Simulation summary

With r²SCAN, we obtain for a substitutionally disordered alloy of GaxCu1−xN (x = 0.75) in P63mc a mean nearest neighbour distances (Ga–N) of 1.94 Å and a mean nearest neighbour distances (Cu–N) of 1.96 Å.
With r²SCAN, we obtain for a substitutionally disordered alloy of CuAl(S1−xSex)2 (x = 0.107) in I-42d a mean nearest neighbour distances (Cu–S) of 2.31 Å, a mean nearest neighbour distances (Cu–Se) of 2.43 Å, a mean nearest neighbour distances (Al–S) of 2.27 Å and a mean nearest neighbour distances (Al–Se) of 2.37 Å.
With r²SCAN+rVV10, we obtain for a substitutionally disordered alloy of MoxTa1−xSe2 (x = 0.25) in P63/mmc a mean nearest neighbour distances (Mo–Se) of 2.56 Å and a mean nearest neighbour distances (Ta–Se) of 2.59 Å.
Calculations on a random alloy of LuNb0.35Ta0.65O4 in C2/c with r²SCAN yield a mean nearest neighbour distances (Nb–O) of 1.89 Å and a mean nearest neighbour distances (Ta–O) of 1.90 Å.